First-principles data

Re2SSe2Te (P-1), sheet, 1 layer; rVV10; cleaving energy: 0.43 J m-2
AsO2 (Pnma), sheet, 1 layer; rev-vdW-DF2; cleaving energy: 0.85 J m-2
Re1 S4 Zr1 (C2/m), 2D slab, 1-layer-thick film; rVV10; cleaving energy: 0.44 J m-2
Ag1 C1 F3 O3 S1 (R-3), 2D slab, 2 monolayers; r²SCAN+D3(BJ); cleaving energy: 0.12 J m-2
Se1 Si2 (Cmcm), 2D slab, 3 monolayers; r²SCAN+rVV10; cleaving energy: 0.30 J m-2
Cl1 Cu1 Se1 Te1 (P2_1/c), 2D slab, 2 monolayers; r²SCAN+D4; cleaving energy: 0.32 J m-2
Sb2AsSe2 (C2/m), sheet, 1 layer; r²SCAN+D3(BJ); cleaving energy: 0.52 J m-2
F1 Ga1 S1 (Pnnm), 2D slab, 3 monolayers; r²SCAN+D3(BJ); cleaving energy: 0.42 J m-2
Al1 B7 N4 P4 (Cm), 2D slab, 1-layer-thick film; rVV10 (remark: doubtful); cleaving energy: 0.51 J m-2
ordered Hf0.2Zr0.8Se2 (C2/m), 2D slab, 2 monolayers; r²SCAN+D3(BJ)-ATM; cleaving energy: 0.30 J m-2
FeNiSe4 (C2/m), sheet, 2 layers; r²SCAN+rVV10; cleaving energy: 0.49 J m-2
Bi1 F1 Se2 Sr1 (P4/nmm), 2D slab, 2 monolayers; HSE06+D3; cleaving energy: 0.45 J m-2
I3 Pu1 (Cmcm), 2D slab, 1-layer-thick film; rVV10; cleaving energy: 0.31 J m-2
S3 Sc2 (P-3m1), 2D slab, 2 monolayers; HSE06+D3; cleaving energy: 0.23 J m-2
Sb2 Te5 (C2/m), 2D slab, 1-layer-thick film; MACE-MPA-0+D3(BJ) (machine-learned potential); cleaving energy: 0.48 J m-2
CdI2-type VBr2, 2D slab, 4 monolayers; HSE06+D3 (remark: not the ground state); cleaving energy: 0.19 J m-2